* an O vacancy near the interface of SiO2 on the polar faces of Al0.25Ga0.75N, 1.4 Å into the amorphous SiO2 from interface 1, the metal face, (0001), of Al0.25Ga0.75N against SiO2, at a site bonded to 1 Ga + 2 Si: HISS (remark: one site in one model; a metastable level in HSE06; includes a wider rearrangement of the stack; the same calculation in HSE06 missed its lab check) Fermi level position above the Al0.25Ga0.75N VBM where the stable charge state changes between -1 and -2 3.51 eV
* Ga_Si near the Si3N4/Al0.25Ga0.75N polar-face interfaces, 5.6 Å into amorphous Si3N4 from interface 1 (metal-polar Al0.25Ga0.75N(0001)/Si3N4), site bonded to 4 N: r²SCAN (remark: one site in one model; the glass itself may hold the carrier; includes a wider rearrangement of the stack; involves a charge at which the stack's own anions bond to each other; the same calculation in HSE06 missed its lab check) Fermi level position above the Al0.25Ga0.75N VBM where the stable charge state changes between +1 and 0 0.83 eV
* substitutional N on the O site near the interface of Al2O3 on Al0.25Ga0.75N(0001), 1.7 Å from the N-face Al0.25Ga0.75N (000-1) interface (interface 2) into the amorphous Al2O3, bonded to 3 Al: r²SCAN (remark: one site in one model; the defect moves or rebonds away from this site; the same calculation in HSE06 missed its lab check) Fermi level position above the Al0.25Ga0.75N VBM where the stable charge state changes between 0 and -1 0.78 eV